First-principles data

## amorphous InGaZnO4 of low density (5.24 g/cm³), Ga atom (with a share of the trapped electrons; neighbours O at 1.92, 2.01 and 2.09 Å; nearest metal Zn at 2.44 Å; 1.55 Å from the defect) at an O vacancy (charge 0; the missing O was bonded to 2 Ga and 1 Zn; nearest metals Zn at 1.5 Å, Ga at 1.5 Å, Ga at 2.6 Å, In at 3.3 Å and In at 3.8 Å)
DFT-r2SCAN results
remark: not checked against measurements; a learned potential made the glass; includes a lasting rearrangement of the glass; with the core hole its sign may differ
initial-state Ga 1s core-level shift (CLS) from the mean Ga binding energy in the defect-free film: 0.12 eV
initial-state Ga 1s core-level binding energy shift relative to the same atom in the defect-free structure: -0.34 eV

## amorphous Ga2O3, Ga atom (bonded to 5 O; 3.92 Å from the defect) at interstitial H (charge -1; as a hydroxyl; nearest metals Ga at 2.4 Å, Ga at 2.5 Å, Ga at 2.5 Å, Ga at 2.6 Å and Ga at 2.9 Å)
DFT-r2SCAN results
remark: not checked against measurements; a learned potential made the glass; metals trap two of the electrons, and in HSE06 such forms are almost never as stable as charge +1; without the cell's charged background, about 0.2 eV higher per unit of positive charge; with the core hole its sign may differ
initial-state Ga 1s core-level shift (CLS) from the mean Ga binding energy in the defect-free film: -0.02 eV
initial-state Ga 1s core-level binding energy shift relative to the same atom in the defect-free structure: 0.01 eV

## amorphous In-Ga-Zn-O (In:Ga:Zn = 1:4:1), Ga atom (bonded to 6 O; 3.71 Å from the defect) at interstitial H (charge -1; as H on metal; nearest metals Ga at 1.6 Å, Ga at 2.9 Å, Ga at 3.1 Å, In at 3.2 Å and In at 3.2 Å)
DFT-r2SCAN results
remark: not checked against measurements; a learned potential made the glass; usually not the lowest form at this charge; includes a lasting rearrangement of the glass; without the cell's charged background, about 0.2 eV higher per unit of positive charge; with the core hole its sign may differ
initial-state Ga 1s core-level shift (CLS) from the mean Ga binding energy in the defect-free film: -0.04 eV
initial-state Ga 1s core-level binding energy shift relative to the same atom in the defect-free structure: -0.07 eV